Y2Hf2N3 [C2/m, No. 12], (001) surface, 10.9-Å-thick slab | DFT-LDA | vacuum work function: 3.20 eV